Calculated properties

Crystal	Space group	Case	experiment	Method	Remark	Resistivity ρ at 300 K [μΩ cm]
RuCu	P-6m2	-	-	DFT (PBEsol)	doubtful	14.9
TiSb2 (titanium diantimonide)	No. 140	(001) in-plane biaxial strain of +1%	-	DFT (PBEsol)	doubtful	49.1
L12 hafnium trialuminide	No. 221	-	HfAl3 (I4/mmm): resistivity 16.8 μΩ cm (293 K)	DFT (PBEsol)	-	7.7
SrAlSi	P-6m2	-	-	DFT (r2SCAN)	-	54.7
rock-salt lutetium monosulfide	No. 225	-	-	DFT (r2SCAN)	-	27.2
Sc2Al	P63/mmc	-	-	DFT (r2SCAN)	-	70.2
ordered Hf0.5Zr0.5C	No. 141	-	-	DFT (PBEsol)	-	15.3
Zr	Fm-3m	-	Zr (P63/mmc): resistivity 42.9 μΩ cm (298 K)	DFT (r2SCAN)	-	34.6
AgAl3	P-6m2	-	-	DFT (PBEsol)	-	6.6
cubic tantalum monocarbide	-	+1.2% strain applied along the [001] axis	unstrained TaC (cubic (A1), Fm-3m): resistivity 25 μΩ cm	DFT (r2SCAN)	-	21.1
NiRhAl	No. 156	-	-	DFT (PBEsol)	-	9.8
fcc titanium	-	under biaxial strain of +1.6% in the (111) plane, other dimensions fixed	unstrained Ti (P63/mmc): resistivity 43 μΩ cm (295 K)	DFT (PBEsol)	-	39.8
beta-brass (CuZn)	No. 221	(111) in-plane biaxial strain of -1%	unstrained CuZn (Pm-3m): resistivity 5 μΩ cm	DFT (PBEsol)	-	4.3
Ti2CSn MAX phase	P63/mmc	-	-	DFT (PBEsol)	-	13.4
AlB2-type vanadium diboride	No. 191	under 10 GPa	VB2 (AlB2 type, P6/mmm) at ambient pressure: resistivity 23 μΩ cm	DFT (r2SCAN)	-	7.0
fcc platinum	-	-1.6% strain applied along the [110] axis	unstrained Pt (Fm-3m): resistivity 10.5 μΩ cm (bulk value)	DFT (PBEsol)	-	8.0